Calculated properties

Q: What does HSE06 give for ordered Ga0.5Al0.5N in Pmc21?
A: The net magnetization is 0.00 μB/atom.

Q: What does r2SCAN give for LiAlTiO4 in Imma?
A: The net magnetization is 0.00 μB/atom.

Q: What does r2SCAN give for La5Ir2 in C2/c (remark: the magnetic order is undecided)?
A: The net magnetization is 0.05 μB/atom.

Task: estimate the rev-vdW-DF2 result for Al4C2SeS in I-4.
Answer: net magnetization 0.00 μB/atom

Task: estimate the r2SCAN+rVV10 result for La3RuAg in Cmcm.
Answer: net magnetization 0.00 μB/atom

Q: What does r2SCAN+rVV10 give for In3SbTe3 in Cm?
A: The net magnetization is 0.00 μB/atom.

Task: estimate the r2SCAN+rVV10 result for Li2GeF6 in P321.
Answer: net magnetization 0.00 μB/atom

Task: estimate the r2SCAN result for CsCuO in Cmcm.
Answer: net magnetization 0.00 μB/atom